Simulation summary

| crystal | symmetry | method | result |
|---|---|---|---|
| Ni3GeSe5 | P2/m | r2SCAN | occupation n_4p per Se atom 4.4; band center ε_4p − E_F of occupied Se states -4.30 eV |
| C6H13Cl2CoN5O4 | P-1 | r2SCAN+rVV10 | occupation n_3d per Co atom 7.2; barycentre of the filled part of the Co 3d band referenced to the valence band edge E_v -1.86 eV; occupation n_2p per C atom 2.5; barycentre of the filled part of the C 2p band referenced to the valence band edge E_v -6.30 eV; occupation n_2p per O atom 5.0; barycentre of the filled part of the O 2p band referenced to the valence band edge E_v -5.53 eV |
| Co2RhSe4 | P-1 | r2SCAN | occupation n_3d per Co atom 7.7; band center ε_3d − E_F of occupied Co states -2.01 eV; occupation n_4d per Rh atom 8.0; band center ε_4d − E_F of occupied Rh states -2.90 eV; occupation n_4p per Se atom 4.4; band center ε_4p − E_F of occupied Se states -4.08 eV |
| α-pentatantalum trisilicide | I4/mcm | r2SCAN | occupation n_5d per Ta atom 4.2; band center ε_5d − E_F of occupied Ta states -2.58 eV; occupation n_3p per Si atom 2.9; band center ε_3p − E_F of occupied Si states -4.02 eV |
| WCrNiIr | Pmmm | r2SCAN | occupation n_5d per Ir atom 7.9; band center ε_5d − E_F of occupied Ir states -3.89 eV |
| RbCd(SO4)2 | P-3 | r2SCAN | occupation n_4p per Rb atom 6.0; band center ε_4p − E_F of occupied Rb states -7.94 eV; occupation n_4d per Cd atom 9.9; band center ε_4d − E_F of occupied Cd states -5.96 eV; occupation n_3p per S atom 1.2; band center ε_3p − E_F of occupied S states -5.82 eV |
| Hf2TiPd4Sb4 | I-42m | r2SCAN | occupation n_5d per Hf atom 3.0; barycentre of the filled part of the Hf 5d band referenced to the valence band edge E_v -2.75 eV; occupation n_3d per Ti atom 2.8; barycentre of the filled part of the Ti 3d band referenced to the valence band edge E_v -1.84 eV; occupation n_4d per Pd atom 9.2; barycentre of the filled part of the Pd 4d band referenced to the valence band edge E_v -4.02 eV |
| ordered Mg0.5Zn2.5Au2 | C2/m | r2SCAN | occupation n_5d per Au atom 9.8; band center ε_5d − E_F of occupied Au states -5.17 eV; occupation n_3d per Zn atom 10; band center ε_3d − E_F of occupied Zn states -7.84 eV |
| SrLaRh | P3m1 | r2SCAN+rVV10 | occupation n_5d per La atom 2.1; band center ε_5d − E_F of occupied La states -1.96 eV; occupation n_4f per La atom 0.2; band center ε_4f − E_F of occupied La states -2.27 eV; occupation n_4d per Rh atom 8.6; band center ε_4d − E_F of occupied Rh states -2.43 eV |
| RhAsSe | P2_13 | r2SCAN | occupation n_4d per Rh atom 8.2; barycentre of the filled part of the Rh 4d band referenced to the valence band edge E_v -2.49 eV; occupation n_4s per As atom 1.7; barycentre of the filled part of the As 4s band referenced to the valence band edge E_v -10.68 eV; occupation n_4p per As atom 3.2; barycentre of the filled part of the As 4p band referenced to the valence band edge E_v -3.29 eV |
| TiVCoAl | F-43m | r2SCAN | occupation n_3p per Al atom 2.7; barycentre of the filled part of the Al 3p band referenced to the valence band edge E_v -2.92 eV |
| Sc3Fe4Ge4 | Immm | r2SCAN | occupation n_3d per Sc atom 1.9; band center ε_3d − E_F of occupied Sc states -2.13 eV; occupation n_3d per Fe atom 6.8; band center ε_3d − E_F of occupied Fe states -2.67 eV; occupation n_4s per Ge atom 1.4; band center ε_4s − E_F of occupied Ge states -9.31 eV |
| MgRuPdSn | F-43m | r2SCAN | occupation n_5p per Sn atom 2.9; band center ε_5p − E_F of occupied Sn states -4.27 eV |
| Cu2AsS4 | I-42m | r2SCAN | occupation n_3d per Cu atom 9.6; band center ε_3d − E_F of occupied Cu states -2.28 eV; occupation n_4s per As atom 1.5; band center ε_4s − E_F of occupied As states -13.14 eV; occupation n_4p per As atom 2.7; occupation n_3p per S atom 4.6 |
| FeCoIrGa | F-43m | r2SCAN | occupation n_3d per Fe atom 6.5; band center ε_3d − E_F of occupied Fe states -3.77 eV; occupation n_3d per Co atom 7.8; band center ε_3d − E_F of occupied Co states -2.32 eV; occupation n_5d per Ir atom 8.1; band center ε_5d − E_F of occupied Ir states -3.44 eV |
| TiCoRuSi | F-43m | r2SCAN | occupation n_3d per Ti atom 2.9; band center ε_3d − E_F of occupied Ti states -2.94 eV; occupation n_3d per Co atom 7.9; band center ε_3d − E_F of occupied Co states -2.55 eV; occupation n_4d per Ru atom 7.5; band center ε_4d − E_F of occupied Ru states -3.25 eV |
| Ca2HfSnO6 | P2_1/c | r2SCAN | occupation n_5d per Hf atom 1.8; barycentre of the filled part of the Hf 5d band referenced to the valence band edge E_v -2.53 eV; occupation n_5s per Sn atom 0.6; barycentre of the filled part of the Sn 5s band referenced to the valence band edge E_v -5.86 eV; occupation n_5p per Sn atom 0.9; barycentre of the filled part of the Sn 5p band referenced to the valence band edge E_v -3.39 eV |
| CsCuCl2F | I4/mmm | r2SCAN+U+rVV10 | occupation n_5p per Cs atom 6.0; barycentre of the filled part of the Cs 5p band referenced to the valence band edge E_v -6.46 eV; occupation n_3d per Cu atom 9.3; barycentre of the filled part of the Cu 3d band referenced to the valence band edge E_v -4.03 eV; occupation n_3p per Cl atom 5.6; barycentre of the filled part of the Cl 3p band referenced to the valence band edge E_v -2.32 eV |
| MnFe3Te4 | Cm | r2SCAN | occupation n_5p per Te atom 4.7; barycentre of the filled part of the Te 5p band referenced to the valence band edge E_v -3.08 eV |
| La2Mg2Co | P4/mmm | r2SCAN | occupation n_5d per La atom 2.6; band center ε_5d − E_F of occupied La states -1.78 eV; occupation n_4f per La atom 0.2; band center ε_4f − E_F of occupied La states -1.31 eV; occupation n_3d per Co atom 8.0; band center ε_3d − E_F of occupied Co states -1.91 eV |
| Y5GaBi2 | Pnma | r2SCAN+rVV10 | occupation n_4d per Y atom 2.0; band center ε_4d − E_F of occupied Y states -1.76 eV; occupation n_4s per Ga atom 1.2; band center ε_4s − E_F of occupied Ga states -6.26 eV; occupation n_4p per Ga atom 2.7; band center ε_4p − E_F of occupied Ga states -1.46 eV |
| CuAgAuZn3 | P2_1/m | r2SCAN | occupation n_3d per Cu atom 9.8; band center ε_3d − E_F of occupied Cu states -3.15 eV; occupation n_4d per Ag atom 9.9; band center ε_4d − E_F of occupied Ag states -5.22 eV; occupation n_5d per Au atom 9.8; band center ε_5d − E_F of occupied Au states -5.07 eV |
| Gd3TaO7 | Cmcm | r2SCAN | occupation n_2p per O atom 4.9; barycentre of the filled part of the O 2p band referenced to the valence band edge E_v -2.27 eV |
| HfNiPd | Amm2 | r2SCAN | occupation n_5d per Hf atom 3.0; band center ε_5d − E_F of occupied Hf states -2.93 eV; occupation n_3d per Ni atom 8.9; band center ε_3d − E_F of occupied Ni states -1.81 eV; occupation n_4d per Pd atom 9.2; band center ε_4d − E_F of occupied Pd states -3.99 eV |
| NiTeO4 | P2/m | r2SCAN+U+rVV10 | occupation n_2p per O atom 5.0; barycentre of the filled part of the O 2p band referenced to the valence band edge E_v -3.44 eV |
| Bi2Sn3Se6 | R-3m | r2SCAN+rVV10 | occupation n_4p per Se atom 4.5; barycentre of the filled part of the Se 4p band referenced to the valence band edge E_v -3.08 eV |
| double perovskite barium holmium niobate | - | r2SCAN | occupation n_2p per O atom 5.1; barycentre of the filled part of the O 2p band referenced to the valence band edge E_v -1.67 eV |
| lanthanum tungsten nitride (LaWN3) | C2/c | r2SCAN | occupation n_2p per N atom 4.0; barycentre of the filled part of the N 2p band referenced to the valence band edge E_v -2.04 eV |
| Ba2PdPtBi4 | Amm2 | r2SCAN+rVV10 | occupation n_6s per Bi atom 1.8; band center ε_6s − E_F of occupied Bi states -11.16 eV; occupation n_6p per Bi atom 3.7; band center ε_6p − E_F of occupied Bi states -2.84 eV |
| CsPu3F9 | P-6m2 | r2SCAN+U | occupation n_2p per F atom 5.5; barycentre of the filled part of the F 2p band referenced to the valence band edge E_v -6.35 eV |
| La2Pt2Ag3 | C2/m | r2SCAN | occupation n_5d per La atom 2.2; band center ε_5d − E_F of occupied La states -2.81 eV; occupation n_4f per La atom 0.2; band center ε_4f − E_F of occupied La states -2.62 eV; occupation n_5d per Pt atom 9.0; band center ε_5d − E_F of occupied Pt states -3.33 eV |
| Ni2NbSn | Fm-3m | r2SCAN | occupation n_5p per Sn atom 3.1; band center ε_5p − E_F of occupied Sn states -4.58 eV |